First-principles data

Formula, Symmetry, Theory, net magnetization [Bohr magnetons per atom]
InCuLu, P-62m, r2SCAN meta-GGA, 0.00
ThY3Sb4, Cmmm, r²SCAN+rVV10, 0.00